Calculated properties

[DD-PBE0 on HSE06 geometries] sapphire (Al2O3), Ru at an interstitial site, charge +1, spin 1/2, about Ci symmetry, nucleus: O with 4 Al at 1.86 to 2.06 Å and 1 Ru at 2.23 Å, 2.23 Å from the atom with the most spin, mean of 2 alike: isotropic ¹⁷O hyperfine coupling a = -100 MHz, axial ¹⁷O hyperfine coupling b (A∥ = a + 2b) = -16.4 MHz, net spin on the atom (in its Voronoi cell) = 0.101 electrons
[r²SCAN on HSE06 geometries] HfSiO4 in I41/amd, N on O's site next to Si on Hf's site, charge -2, spin 1/2, about C1 symmetry, nucleus: O with 2 Si at 1.64 to 1.77 Å and 1 Hf at 2.31 Å, 1.77 Å from the atom with the most spin (remark: in a test radical the isotropic part was over 25% off the all-electron value): isotropic ¹⁷O hyperfine coupling a = -85.3 MHz, axial ¹⁷O hyperfine coupling b (A∥ = a + 2b) = -7.28 MHz
[r²SCAN on HSE06 geometries] monoclinic ZrO2, Pd on the Zr site, charge -3, spin 1/2, about C1 symmetry, nucleus: O with 3 Zr at 2.12 to 2.17 Å and 1 Pd at 2.26 Å, 2.26 Å from the atom with the most spin (remark: in a test radical the isotropic part was over 25% off the all-electron value): isotropic ¹⁷O hyperfine coupling a = -56.3 MHz, axial ¹⁷O hyperfine coupling b (A∥ = a + 2b) = -12.7 MHz
[DD-PBE0 on HSE06 geometries] polar orthorhombic HfO2 in Pca21, #29, Ti on the Hf site neighboring H at an interstitial site, charge -2, spin 1/2, about C1 symmetry, nucleus: O with 2 Hf at 2.05 to 2.07 Å, 1 Ti at 2.08 Å and 1 H at 2.34 Å, 2.08 Å from the atom with the most spin (remark: the electron may be partly the host's own): isotropic ¹⁷O hyperfine coupling a = 3.14 MHz, axial ¹⁷O hyperfine coupling b (A∥ = a + 2b) = -0.98 MHz, quadrupole coupling eQVzz/h of ¹⁷O = 1.46 MHz, net spin on the atom (in its Voronoi cell) = -0.001 electrons
[r²SCAN on HSE06 geometries] MgO in Fm-3m, Cu on Mg's site, charge 0, spin 1/2, about D4h symmetry, nucleus: O with 1 Cu at 2.03 Å and 5 Mg at 2.11 to 2.17 Å, 2.03 Å from the atom with the most spin, mean of 2 alike (remark: in a test radical the isotropic part was over 25% off the all-electron value): isotropic ¹⁷O hyperfine coupling a = -43.0 MHz, axial ¹⁷O hyperfine coupling b (A∥ = a + 2b) = -16.1 MHz
[HSE06] HfZrO4 in Pc, #7, La on the Hf site neighboring Y on the Hf site, polar orthorhombic phase, Hf and Zr in alternate (001) planes, charge -1, spin 1/2, about C1 symmetry, nucleus: O with 1 Zr at 2.07 Å, 1 O at 2.13 Å, 1 Y at 2.22 Å and 1 La at 2.29 Å, with the most spin (remark: this charge is never the stable one): isotropic ¹⁷O hyperfine coupling a = -58.4 MHz, axial ¹⁷O hyperfine coupling b (A∥ = a + 2b) = -88.9 MHz, quadrupole coupling eQVzz/h of ¹⁷O = -9.68 MHz, field-gradient asymmetry η = 0.29, net spin on the atom (in its Voronoi cell) = 0.546 electrons, net s spin on the atom (in its PAW sphere) = 0.011 electrons
[r²SCAN on HSE06 geometries] α-quartz SiO2, Sn on the Si site neighboring Cu at an interstitial site, charge 0, spin 1/2, about C1 symmetry, nucleus: O with 1 Si at 1.59 Å and 1 Sn at 1.97 Å, 1.97 Å from the atom with the most spin (remark: this charge is never the stable one; in a test radical the isotropic part was over 25% off the all-electron value): isotropic ¹⁷O hyperfine coupling a = -115 MHz, axial ¹⁷O hyperfine coupling b (A∥ = a + 2b) = -23.3 MHz
[HSE06] ZrSiO4 in I41/amd, La on Zr's site next to Y on Zr's site, charge 0, spin 1, about C1 symmetry, nucleus: O with 1 Si at 1.62 Å, 1 Zr at 2.17 Å and 1 Y at 2.62 Å, 6.99 Å from the atom with the most spin (remark: the defect's images may have set the spin's place): isotropic ¹⁷O hyperfine coupling a = -16.3 MHz, axial ¹⁷O hyperfine coupling b (A∥ = a + 2b) = -39.5 MHz, quadrupole coupling eQVzz/h of ¹⁷O = -8.57 MHz, field-gradient asymmetry η = 0.79, net spin on the atom (in its Voronoi cell) = 0.483 electrons, net s spin on the atom (in its PAW sphere) = 0.008 electrons
[r²SCAN on HSE06 geometries] β-Ga2O3, Al on the Ga site neighboring Li on the Ga site, charge +1, spin 3/2, on the Ga site with 4 O at a mean 1.84 Å and the Ga site with 6 O at a mean 2.00 Å, about C1 symmetry, nucleus: O with 2 Ga at 1.90 to 2.01 Å and 1 Li at 1.92 Å, 2.97 Å from the atom with the most spin (remark: the ground state is unsure; in a test radical the isotropic part was over 25% off the all-electron value): isotropic ¹⁷O hyperfine coupling a = -34.4 MHz, axial ¹⁷O hyperfine coupling b (A∥ = a + 2b) = -38.4 MHz
[r²SCAN on HSE06 geometries] rutile TiO2 in P42/mnm, Pt on Ti's site, charge +1, spin 1/2, about C1 symmetry, nucleus: O with 1 Pt at 1.90 Å and 2 Ti at 2.12 to 2.15 Å, with the most spin (remark: in a test radical the isotropic part was over 25% off the all-electron value): isotropic ¹⁷O hyperfine coupling a = -50.8 MHz, axial ¹⁷O hyperfine coupling b (A∥ = a + 2b) = -63.9 MHz
[DD-PBE0 on HSE06 geometries] alpha-quartz GeO2, Al on the Ge site, charge 0, spin 1/2, about C1 symmetry, nucleus: O with 1 Al at 1.72 Å and 1 Ge at 1.72 Å, 2.68 Å from the atom with the most spin (remark: HSE06, which gave the structure, may spread the hole too far): isotropic ¹⁷O hyperfine coupling a = -14.7 MHz, axial ¹⁷O hyperfine coupling b (A∥ = a + 2b) = -13.4 MHz, quadrupole coupling eQVzz/h of ¹⁷O = -5.90 MHz, net spin on the atom (in its Voronoi cell) = 0.075 electrons
[HSE06] ZnO, Mg on the Zn site neighboring Sn on the Zn site, charge +1, spin 1/2, about Cs symmetry, nucleus: O with 4 Zn at 1.96 to 1.99 Å, 3.79 Å from the atom with the most spin (remark: probably depends on the cell's size): isotropic ¹⁷O hyperfine coupling a = -18.9 MHz, axial ¹⁷O hyperfine coupling b (A∥ = a + 2b) = -0.79 MHz, quadrupole coupling eQVzz/h of ¹⁷O = -0.35 MHz, field-gradient asymmetry η = 0.22, net spin on the atom (in its Voronoi cell) = 0.008 electrons, net s spin on the atom (in its PAW sphere) = 0.002 electrons
[PBEsol on HSE06 geometries] cubic Y2O3 in Ia-3, #206, Ge on the Y site neighboring H at an interstitial site, charge -1, spin 1/2, on the Y site with 6 O at a mean 2.28 Å, about C1 symmetry, nucleus: O with 1 Ge at 1.92 Å and 3 Y at 2.23 to 2.39 Å, 1.92 Å from the atom with the most spin (remark: this charge is never the stable one): isotropic ¹⁷O hyperfine coupling a = 0.10 MHz, axial ¹⁷O hyperfine coupling b (A∥ = a + 2b) = -7.66 MHz, quadrupole coupling eQVzz/h of ¹⁷O = -2.11 MHz, net spin on the atom (in its Voronoi cell) = 0.055 electrons
[PBEsol on HSE06 geometries] A-type La2O3, Fe on the La site, charge +2, spin 7/2, about Cs symmetry, nucleus: O with 1 Fe at 1.91 Å and 3 La at 2.48 to 2.62 Å, 1.91 Å from the atom with the most spin, mean of 2 alike (remark: not a gapped ground state in this method): isotropic ¹⁷O hyperfine coupling a = -5.51 MHz, axial ¹⁷O hyperfine coupling b (A∥ = a + 2b) = -0.83 MHz, quadrupole coupling eQVzz/h of ¹⁷O = -1.76 MHz, net spin on the atom (in its Voronoi cell) = 0.248 electrons
[DD-PBE0 on HSE06 geometries] tetragonal SrTiO3, Tc on the Ti site, charge +1, spin 1, about C1 symmetry, nucleus: O with 1 Tc at 1.94 Å, 1 Ti at 2.02 Å and 2 Sr at 2.69 to 2.74 Å, 1.94 Å from the atom with the most spin (remark: some of the distortion may be the host's own): isotropic ¹⁷O hyperfine coupling a = -0.46 MHz, axial ¹⁷O hyperfine coupling b (A∥ = a + 2b) = -5.64 MHz, quadrupole coupling eQVzz/h of ¹⁷O = -2.27 MHz, net spin on the atom (in its Voronoi cell) = 0.058 electrons